Simulation summary

Calculations on TaTiSb [P4/nmm] with HSE yield a mean atomic volume of 19 Å^3/atom.
With GGA-PBEsol, we obtain for Au3 Pt1 [C2/m] a lowest zone-center optical phonon frequency (negative if imaginary) of 65.36 cm⁻¹.
With GFN1-xTB (tight binding), we obtain for In4P3Sb [Amm2] (+0.75% biaxial strain in the (100) plane) (remark: without LO-TO splitting) a highest Γ-point phonon frequency of 321 cm⁻¹.
With HSE, we obtain for Ba2 C1 F2 N2 [P-3m1] a calculated E_g (direct) of 4.786 eV.